DFT results

Sr2ZnPN [P21/m] was studied in HSE, where its computed band-gap energy equals 1.7 eV.
C16H28Cl2N4NiO8 [P-1] was studied in HSE, where its computed band-gap energy equals 4.8 eV.
Within HSE, CsRbMnF5 [Pmmm] is found to have a computed band-gap energy of 4.1 eV.
Within HSE, PtGeSe [Pca21] is found to have a computed band-gap energy of 0.9 eV.
Within HSE, AgNaF4 [I4/mcm] is found to have a computed band-gap energy of 3.5 eV.
HfCe2Sr3P6 [C2/m] was studied in HSE, where its computed band-gap energy equals 0.8 eV.
Within HSE, Ti5Fe7O18 [P1] is found to have a computed band-gap energy of 1.4 eV.
Within r²SCAN, Ti3Ni4Al2 [P-3m1] is found to have a computed band-gap energy of 0.0 eV.